DFT results

According to SCAN+rVV10, a neutral missing Mg atom (v(Mg)) in ordered MgGa4.5Al0.5 (space group P4/mmm) (periodic cell with 24 atoms) has a density of states within about 0.4 eV of the Fermi level of 0.358 states/eV per atom.
At the BLYP level, a (001)-oriented CaSr8 surface (space group I4/mmm) (5.9 Å thick) shows a work function of 0.57 eV.
According to HLE17, Ba substituting for La (7-fold site) in La2SiO5 (space group P21/c) (1 in 8) has a net spin moment of the cell of 1 μB and a largest spin moment on one atom of 0.672 μB.
According to PBEsol, Yb3Si5 (space group P31m) has a density of states within about 0.4 eV of the Fermi level of 3.203 states/eV per atom.
According to HSE06, a Pb-for-Sb substitution (Pb(Sb)) in Ni9Ti2Sb (space group P4/mmm) (substitution level 1/4) has a density of states within about 0.4 eV of the Fermi level of 0.267 states/eV per atom.
At the PBEsol level, a (11-20)-oriented In2AgSr surface (space group R-3m) (7.0 Å thick) shows a work function of 3.67 eV.
At the rVV10 level, a neutral missing Se atom (v(Se)) (site 1 of 6) in ReW3S2Se6 (space group Pm) (periodic cell with 24 atoms) (remark: doubtful: the cells may differ in a second way, such as a distortion that only some of them made, so their differences needn't come from the stated change) shows a density of states within about 0.4 eV of the Fermi level of 0.296 states/eV per atom.
According to WC, a (010)-oriented ordered Ga0.2Al0.8P0.8As0.2 surface (space group Cm) (3.9 Å thick) (remark: doubtful: it includes the strain energy of another functional's geometry) has a surface energy of 0.80 J/m2.
At the r2SCAN level, Al2ZnPt5 (space group Cmmm) shows a volume of 14.5 Å³/atom.
According to rev-vdW-DF2, Ti6Ga2C (space group Fm-3m) has a net moment of 0.22 μB/atom.
At the PBEsol level, Ge2Si (space group P21) shows an energy of formation of 0.13 eV/atom.
At the PET-OMat-S (machine-learned potential) level, a (110)-oriented CuAu2Ta surface (space group P4/mmm) (8.2 Å thick) shows a surface energy of 1.51 J/m2.
At the HSEsol+SOC level, MoV2Ti (space group F-43m) shows a calculated band gap of 0.00 eV.
At the HSE06 level, a neutral Mg interstitial (Mg(i)) in BiInMg (space group F-43m) (periodic cell with 24 atoms) shows a calculated gap between filled and empty levels of 0.000 eV.
At the HSE06 level, a (100)-oriented Mo6WNb2 surface (space group C2/m) (18.2 Å thick) (remark: doubtful: it includes the strain energy of another functional's geometry) shows a surface energy of 3.40 J/m2.
According to LDA, Li2TlCl3 (space group P-4m2) has a hole mass (harmonic mean over directions) of 1.450 m_e.
According to r2SCAN, Pb7S5Se2 (space group C2/m) has a lattice constant a of 7.387 Å, a lattice constant b of 4.266 Å and a lattice constant c of 24.50 Å.
At the r²SCAN+SOC level, a Ga-for-Zn substitution (Ga(Zn)) (next to 4 Hf, 4 Y and 3 Zn) in Zn2Hf3Y2 (space group R3m) (substitution level 1/8) shows a density of states within about 0.4 eV of the Fermi level of 0.662 states/eV per atom.
At the WC level, a neutral As vacancy (site 8 of 8) in Ga7AlAs8 (space group Cm) (48-atom cell, from the pure elements) (remark: doubtful: it includes the strain energy of another functional's geometry) shows a defect formation energy of 3.00 eV.
At the r²SCAN+D3(BJ) level, an Al-for-Cd substitution (Al(Cd)) (next to 3 S and 1 Se) in Cd6S4SeTe (space group R3) (substitution level 1/12) shows a substitution energy of 0.53 eV.
According to PBEsol, C substituting for N (next to 6 V) in ZrTi2V2N5 (space group R-3m) (1 in 20) has a density of states within about 0.4 eV of the Fermi level of 0.535 states/eV per atom.
According to PBEsol, a (110)-oriented CoNaF3 surface (space group Cmcm) (11.4 Å thick) (remark: doubtful: the cell isn't fully relaxed) has a work function of 4.44 eV.
According to HISS, the (010) surface of Cd4HgSeTe4 (space group Cm) (4.5 Å film) has a calculated smallest direct gap of 2.798 eV.
According to r2SCAN, a (110)-oriented Sn3CuAu2 surface (space group Cmcm) (8.3 Å thick) has a surface energy of 0.74 J/m2.